In4Au3SnBi (space group P3m1) / HISS / density of states within about 0.4 eV of the Fermi level 0.293 states/eV per atom